Zr3TeCl7 (P-3m1) by r2SCAN+rVV10 → cell volume per atom 26.7 A^3/atom
La4BiTe3 (I4/mmm) by r2SCAN+rVV10 → cell volume per atom 34.4 A^3/atom
SiSe (P2_1/c) by r2SCAN → compression modulus 20 GPa
AgMgInSe3(0 1 0) surface (Cm) by r2SCAN (remark: on (010), next to In and Se) → r2SCAN activation energy for dissociation of adsorbed H2 0.91 eV, DFT-r2SCAN reaction barrier for H2 dissociation starting from the free molecule and clean surface 0.791 eV, r2SCAN energy of H2 fragments coadsorbed on neighboring sites 0.28 eV, TS energy for H2 bond scission calculated with the r2SCAN meta-GGA 0.79 eV
CdBe4Te5(3 1 0) surface (I-4) by r2SCAN → surface energy σ 0.47 J m⁻²
Pt7Au(1 1 1) surface (Fm-3m) by r2SCAN → r²SCAN adsorption energy of H -0.58 eV, energy of adsorption of OOH (r²SCAN meta-GGA) 3.792 eV, r²SCAN adsorption energy difference ΔE_H − ΔE_OOH -4.37 eV
inverse spinel NiFe2O4 (Imma) by HSE06 → maximum atomic magnetic moment μ_max 4.00 μ_B, μ0M 0.32 T, energy advantage of parallel spin alignment over the best alternative arrangement -197 meV per magnetic atom [expt.: NiFe2O4 (Fd-3m): ordered moment 4.73 μB (for Fe, octahedral site, neutron diffraction); NiFe2O4 (spinel, Fd-3m): saturation magnetisation 0.339 T (298 K)]
Nb3Ge2(2 2 1) surface (P4/mbm) by r2SCAN → surface energy σ 1.75 J m⁻²
Mg8Hg4Zn3BeS16(1 1 4) surface (I-4m2) by r2SCAN → surface energy σ 0.53 J m⁻²
Ag8PdIn7Te8Se8 (C2) by r2SCAN+rVV10 (remark: the magnetic order is undecided) → magnetic moment 0.00 Bohr magnetons per atom
HfFeAl (Amm2) by r2SCAN → volumetric mass density 9.28 g/cc, energy above the lowest-energy combination of other phases 9 meV atom⁻¹, cohesive energy Ec 5.30 eV/atom, total DOS at the Fermi energy 0.56 per eV per atom
SmNi3Zn9(0 0 1) surface (C2/m), spin-restricted by r2SCAN → surface energy σ 1.30 J m⁻²